First-principles data

Crystal, Symmetry, Functional, Result
Ti2Ta2Ir, "I4/mmm, #139", r2SCAN meta-GGA, bare plasma frequency ω_pl 5.26 eV; root-mean-square Fermi velocity 4.43 ×10⁵ m/s; λ × ρ_0 8.27 ×10⁻¹⁶ Ω m²; minimum plasma frequency 2.53 eV; Drude plasma energy (maximum over directions) 6.19 eV; ρ_0λ along the best axis 6.04 ×10⁻¹⁶ Ω m²
BaMn2Ti2O7, "Imm2, #44", r2SCAN+U, electron DOS effective mass 4.0 m0; N_C (300 K) 2e+20 cm⁻³; E(next same-spin CB) − E(lowest CB) 0.63 eV; effective hole mass 13 m0; density-of-states mass m_d* for holes 20 m0; valence band effective density of states N_v at 300 K 2.3e+21 cm⁻³